Task: estimate the r2SCAN+rVV10 result for Ag₂PdAuCl₆ (P1).
Answer: hole mass along an axis tilted 2° from [011̄] 3.2 mₑ, hole effective mass mh* at 18° from the (100) normal 13 mₑ and hole mass along an axis tilted 4° from [111] 38 mₑ

Q: What does DFT-r2SCAN give for Ca3In2P4 (C2/c)?
A: The hole mass along an axis tilted 5° from [101] is 0.20 mₑ, the effective hole mass parallel to b is 0.57 mₑ and the effective mass of holes at 23° to the c-axis is 0.80 mₑ.

Task: estimate the DFT-r2SCAN result for TlZnP₃O₉ (Pbcm).
Answer: hole effective mass along a 5.8 mₑ, effective hole mass parallel to b 6.1 mₑ and hole effective mass along [001] 8.1 mₑ

Task: estimate the r2SCAN+rVV10 result for C4H8Cl2GeO2 (C2/c).
Answer: hole mass along an axis tilted 18° from [101̄] 1.5 mₑ, hole mass along an axis tilted 11° from [101] 1.8 mₑ and effective hole mass parallel to b 8.1 mₑ

Q: What does DFT-r2SCAN give for PaGeO₄Cl (C2/m)?
A: The hole effective mass along [001] is 0.65 mₑ and the hole effective mass perpendicular to the bc plane is 46 mₑ.

Task: estimate the r2SCAN+U result for Na₂Mn₃Cl₈ (R3̄m).
Answer: effective hole mass parallel to the ab plane 2.5 mₑ

Q: What does r2SCAN+rVV10 give for Tl₃U₂PuTe₆ (C2/m)?
A: The hole effective mass along a is 0.45 mₑ and the effective hole mass parallel to b is 1.6 mₑ.

Task: estimate the DFT-r2SCAN result for SrGa₂As₂ (P2/m).
Answer: m* of holes at 6° from the a-axis 0.18 mₑ, effective hole mass parallel to b 0.65 mₑ and hole effective mass at 6° from the normal to the ab plane 1.8 mₑ

Q: What does r2SCAN+rVV10 give for C30H30O6S2 (C2)?
A: The effective hole mass parallel to b is 4.3 mₑ.

Q: What does r2SCAN+rVV10 give for Rb₃Nd₂HoTe₆ (C2/m)?
A: The effective hole mass parallel to b is 0.39 mₑ, the hole effective mass along a is 0.39 mₑ and the hole effective mass mh* normal to the (001) plane is 2.4 mₑ.

Q: What does r2SCAN+rVV10 give for Ba5Sb2 (C2/c)?
A: The hole mass along an axis tilted 4° from [101] is 1.0 mₑ, the effective hole mass parallel to b is 1.5 mₑ and the effective mass of holes at 24° to the c-axis is 1.8 mₑ.

Task: estimate the DFT-r2SCAN result for caesium metaphosphate (Pnma).
Answer: effective hole mass parallel to b 5.8 mₑ, hole effective mass along [001] 9.3 mₑ and hole effective mass along a 9.5 mₑ

Task: estimate the r2SCAN+rVV10 result for RbLaGeSe4 (P21).
Answer: effective hole mass parallel to b 0.25 mₑ, m* of holes at 3° from the a-axis 3.0 mₑ and hole effective mass at 3° from the normal to the ab plane 14 mₑ

Task: estimate the r2SCAN+rVV10 result for Sr6N3HI2 (P-3m1).
Answer: effective hole mass parallel to the ab plane 9.6 mₑ

Task: estimate the DFT-r2SCAN result for TlDy₂CuS₄ (Cmcm).
Answer: hole effective mass along a 0.66 mₑ, effective hole mass parallel to b 0.80 mₑ and hole effective mass along [001] 2.8 mₑ

Q: What does r2SCAN+rVV10 give for C₆H₁₃ClN₂ (Cmc2₁)?
A: The hole effective mass along [001] is 9.1 mₑ and the hole effective mass along a is 24 mₑ.

Task: estimate the r2SCAN+rVV10 result for Y₂ScIn₃Se₆ (C2/m).
Answer: hole effective mass mh* normal to the (001) plane 0.13 mₑ, hole effective mass along a 0.38 mₑ and effective hole mass parallel to b 0.39 mₑ

Task: estimate the DFT-r2SCAN result for LaYO₂(CN₂) (P3m1).
Answer: effective hole mass parallel to the ab plane 10 mₑ and hole effective mass along [001] 0.87 mₑ

Task: estimate the DFT-r2SCAN result for K₃CrPu₂S₆ (C2/m).
Answer: m* of holes at 3° from the a-axis 1.1 mₑ, effective hole mass parallel to b 6.6 mₑ and hole effective mass at 3° from the normal to the ab plane 19 mₑ

Q: What does DFT-r2SCAN give for Ag₃BiO₃ (I4₁)?
A: The effective hole mass parallel to the ab plane is 18 mₑ and the hole effective mass along [001] is 2.1 mₑ.

Task: estimate the DFT-r2SCAN result for diopside-type CaMgGe₂O₆.
Answer: m* of holes at 31° from the a-axis 1.7 mₑ, effective hole mass parallel to b 6.4 mₑ and hole effective mass at 31° from the normal to the ab plane 7.9 mₑ

Q: What does r2SCAN+rVV10 give for C₄H₄KN₃O₅ (P2₁/c)?
A: The hole mass along an axis tilted 21° from [101] is 8.8 mₑ and the effective hole mass parallel to b is 13 mₑ.

Task: estimate the r2SCAN+rVV10 result for K₂ThBr₈ (C2/m).
Answer: effective hole mass parallel to b 0.78 mₑ, effective mass of holes at 10° to the c-axis 3.6 mₑ and hole effective mass mh* at 10° from the (100) normal 14 mₑ

Q: What does r2SCAN+rVV10 give for cadmium monosulfide (P6₃mc)?
A: The effective hole mass parallel to the ab plane is 1.2 mₑ and the hole effective mass along [001] is 1.3 mₑ.
In experiments on CdS (wurtzite, P63mc), the hole mass is 0.7 m_e (in the basal plane, A valence band) and the hole mass is 0.81 m_e (along c, B valence band).

Task: estimate the r2SCAN+rVV10 result for Er₇IrI₁₂ (R3̄).
Answer: effective hole mass parallel to the ab plane 2.5 mₑ and hole effective mass along [001] 1.9 mₑ

Q: What does r2SCAN+rVV10 give for CsLiLaCl₅ (C2/c)?
A: The hole effective mass mh* at 4° from the (100) normal is 5.5 mₑ and the effective hole mass parallel to b is 19 mₑ.

Task: estimate the DFT-r2SCAN result for K₃La₂PrO₆ (C2/m).
Answer: m* of holes at 3° from the a-axis 2.6 mₑ, effective hole mass parallel to b 2.8 mₑ and hole effective mass at 3° from the normal to the ab plane 16 mₑ

Q: What does r2SCAN+rVV10 give for C₇H₇BrN₂O (P2₁)?
A: The effective mass of holes at 18° to the c-axis is 1.4 mₑ, the effective hole mass parallel to b is 9.8 mₑ and the hole effective mass mh* at 18° from the (100) normal is 10 mₑ.

Task: estimate the DFT-r2SCAN result for KNaSmTaO₅ (P4/nmm).
Answer: effective hole mass parallel to the ab plane 1.1 mₑ

Q: What does r2SCAN+rVV10 give for KGeBrF₂ (P2₁/m)?
A: The hole effective mass along a is 0.72 mₑ, the effective hole mass parallel to b is 4.0 mₑ and the hole effective mass mh* normal to the (001) plane is 27 mₑ.

Task: estimate the r2SCAN+rVV10 result for C₄H₁₆B₂N₂ (P1̄).
Answer: hole mass along an axis tilted 9° from [011] 0.73 mₑ, hole mass along an axis tilted 5° from [011̄] 1.6 mₑ and hole effective mass mh* at 3° from the (100) normal 3.4 mₑ

Task: estimate the r2SCAN+U result for CrSnVO6 (P42nm).
Answer: effective hole mass parallel to the ab plane 4.0 mₑ and hole effective mass along [001] 17 mₑ